Calculated properties

NaSr5GeSe5 (No. 6) / DFT (r2SCAN) / formation enthalpy: -1.97 eV/atom